## Ga-site vacancy close to the interface of SiO<sub>2</sub> on the polar GaN faces, 6.0 Å into the GaN from interface 1, the Ga face, (0001), of GaN against SiO2, at a site bonded to 4 N
r2SCAN results
remark: one site in one model; a metastable level in HSE06; the defect moves or rebonds away from this site; not converged with the cell's size; an unsure charge correction; the same calculation in HSE06 missed its lab check
Fermi level position above the GaN VBM where the stable charge state changes between +3 and +2: 0.63 eV

## near-interface V_Ga-3H complex at Al<sub>2</sub>O<sub>3</sub> on GaN(0001), 3.4 Å into the GaN from interface 1, the Ga face, (0001), of GaN against Al2O3
HISS results
remark: one site in one model; a metastable level in HSE06; the same calculation in HSE06 missed its lab check
Fermi level position above the GaN VBM where the stable charge state changes between +2 and +1: 1.00 eV

## interstitial H near the interface of Al2SiO5 on GaN(0001), 1.8 Å into the amorphous Al2SiO5 from interface 1, the Ga face, (0001), of GaN against Al2SiO5, bonded to 1 O at charge +1, bonded to 1 Si at charge -1
r2SCAN results
remark: one site in one model; a metastable level in HSE06; includes a wider rearrangement of the stack; the H stays a proton, with its electrons on the stack's own atoms; not converged with the cell's size; the same calculation in HSE06 missed its lab check
Fermi level position above the GaN VBM where the stable charge state changes between 0 and -1: 0.60 eV

## N vacancy with added H and F near the interface of Si3N4 on the polar faces of GaN, 1.4 Å into the GaN from interface 1, the Ga face, (0001), of GaN against Si3N4
r2SCAN results
remark: one site in one model; the same calculation in HSE06 missed its lab check
Fermi level position above the GaN VBM where the stable charge state changes between +3 and +1: 1.44 eV

## interstitial hydrogen close to the interface between HfO<sub>2</sub> and GaN(0001), 1.1 Å into the amorphous HfO2 from interface 1, the Ga face, (0001), of GaN against HfO2, bonded to 1 O at charge +1, bonded to 1 Ga + 1 Hf at charge -1
r2SCAN results
remark: one site in one model; one charge is only metastable; the H stays a proton, with its electrons on the stack's own atoms; the same calculation in HSE06 missed its lab check
Fermi level position above the GaN VBM where the stable charge state changes between +1 and 0: 4.65 eV

## Al-vacancy defect near the interface of pseudomorphically strained Al<sub>0.25</sub>Ga<sub>0.75</sub>N on GaN(0001), 6.1 Å into the Al0.25Ga0.75N from interface 2, the N face, (000-1), of GaN against Al0.25Ga0.75N, at a site bonded to 4 N
TASK results
remark: one site in one model; a metastable level in HSE06; the defect moves or rebonds away from this site; the same calculation in HSE06 missed its lab check
Fermi level position above the GaN VBM where the stable charge state changes between +3 and +2: 0.59 eV